First-principles data

Q: What does RPBE//rev-vdW-DF2 give for the elementary step CHCHCHCHCH* → CHCHCHCH* + CH* over the Si termination of hexagonal MoSi₂(101̄1) (remark: not checked against measurements)?
A: The reaction energy (each species adsorbed separately) is 0.16 eV.

Task: estimate the ωB97M-V//ωB97X-D3(BJ) result for the gas-phase oxidative addition Ir(MeCp) + SiH2Cl2 → IrH(SiHCl2)(MeCp) (remark: this method missed its lab check on transition metals' reaction enthalpies; strong spin-orbit coupling is left out).
Answer: reaction enthalpy at 298 K -358.2 kJ/mol, Gibbs energy of reaction at 100 °C and 1 bar -284.6 kJ/mol, Gibbs energy of reaction at 200 °C and 1 bar -264.4 kJ/mol, Gibbs energy of reaction at 300 °C and 1 bar -244.3 kJ/mol and Gibbs energy of reaction at 400 °C and 1 bar -224.2 kJ/mol

Task: estimate the r²SCAN+rVV10 result for Mg-Ti co-doped wurtzite AlN with 16.7% Mg and 16.7% Ti on the cation sites (zero stress, single Al₃₂Mg₈Ti₈N₄₈ SQS, lowest-energy unconstrained switching path found, 48 f.u. reversed) (remark: not checked against measurements).
Answer: switching barrier 67.8 meV per formula unit

Task: estimate the HSE06 hybrid DFT result for a Si atom (bonded to 2 O at 1.63 to 1.64 Å and 2 N at 1.71 to 1.75 Å; 3.9 Å from the defect's centre; 1.9 Å into the amorphous Si4O5N2 from the interface) at interstitial H (charge -1; 1.9 Å into the Si from the interface) in a stack of (001)Si/Si₄O₅N₂ structure (remark: one small model of the interface).
Answer: intrinsic-atomic-orbital (IAO) charge of Si (ground state) 1.66 e

Q: What does HSE06 ΔSCF on r²SCAN geometries give for an O atom (neighbours Ga at 1.87 Å (which has 5 O), In at 2.08 Å (6 O), In at 2.14 Å (5 O); 2.56 Å from the defect) at an O vacancy (charge 0; the missing O was bonded to 3 In and 1 Zn; nearest metals In at 1.7 Å, In at 2.1 Å, Zn at 2.3 Å, In at 2.4 Å and Zn at 3.3 Å) in amorphous In-Ga-Zn oxide (In:Ga:Zn = 4:1:1) (remark: not checked against measurements; a learned potential made the glass; it may ionize in a larger cell)?
A: The core-level O 1s binding-energy shift (relative to its element's mean in the defect-free film) is 0.26 eV.

Q: What does r2SCAN meta-GGA give for an O atom (bonded to 3 In and 1 Zn; 3.56 Å from the defect) at interstitial H (charge +1; as a hydroxyl; nearest metals Zn at 2.5 Å, Zn at 2.6 Å, Zn at 2.6 Å, Zn at 2.7 Å and Zn at 2.7 Å) in a-InZnO (In:Zn = 1:1) (remark: such values missed their lab check; a learned potential made the glass; the structure isn't a minimum in HSE06; includes a lasting rearrangement of the glass)?
A: The quadrupole coupling C_Q of ¹⁷O is 3.42 MHz and the field-gradient asymmetry η is 0.47.

Task: estimate the ωB97M-V/C-PCM//B3LYP-D4 with no outer waters and a literature proton hydration energy result for the acid ionization C₂H₄N₃⁺(aq) ⇌ H⁺(aq) + C₂H₃N₃(aq) (ligand, in any protonation state: 1,2,4-triazole) (remark: the same calculation in ωB97M-V/SMD missed its lab check).
Answer: pKa at 25 °C -2.0

Q: What does ωB97M-V//ωB97X-D3(BJ) give for gaseous TeMeCl (name: chloro(methyl)tellurium)?
A: The change in the cation's energy on relaxing from the neutral's geometry is -0.06 eV and the change in the anion's energy on relaxing from the neutral's geometry is -1.10 eV.

Q: What does r²SCAN+rVV10//rev-vdW-DF2 give for the reaction N2H4* → 2 NH2* on Ru(0001) precovered with 1.9 (EtCp) per nm² (surface cell area 1.59 nm²) (remark: the same calculation in rev-vdW-DF2 missed its lab check on clean surfaces' barriers; any barrier to entering the layer is left out)?
A: The energy of the transition state relative to the gas-phase reactant is -0.94 eV.

Q: What does r²SCAN with a full core hole give for an O atom (of a hydroxyl; neighbours Zn at 2.12 Å (which has 4 O), In at 2.22 Å (6 O), In at 2.23 Å (5 O); H at 0.975 Å; 0.97 Å from the defect) at interstitial H (charge +1; as a hydroxyl; nearest metals In at 2.5 Å, Zn at 2.6 Å, In at 2.8 Å, In at 2.8 Å and Zn at 2.8 Å) in a-In–Ga–Zn–O with cation ratio In:Ga:Zn = 3:1:1 (1 eV broadening, energies calibrated against the measured ZnO peak) (remark: not checked against measurements; a learned potential made the glass; includes a lasting rearrangement of the glass)?
A: The peak cross-section of the O K-edge absorption (1st of 3 peaks) is 1.26 Mb, the peak cross-section of the O K-edge absorption (2nd of 3 peaks) is 0.82 Mb and the peak cross-section of the O K-edge absorption (3rd of 3 peaks) is 0.91 Mb.

Task: estimate the ωB97M-V//ωB97X-D3(BJ) result for the gas-phase dissociation AlMe3(OH2) → AlMe2(OH2) + CH3 (remark: not checked against measurements).
Answer: bond dissociation energy at 0 K 3.79 eV

Task: estimate the r²SCAN+rVV10 result for Zr_S in free-standing monolayer 1T-ZrS₂ (remark: such values missed their lab check).
Answer: transition level above valence band (+2/+1) 0.77 eV, transition level below conduction band (+2/+1) 0.76 eV, transition level relative to the vacuum level (+2/+1) -6.03 eV, transition level above valence band (-1/-2) 2.05 eV, transition level below conduction band (-1/-2) -0.52 eV and transition level relative to the vacuum level (-1/-2) -4.75 eV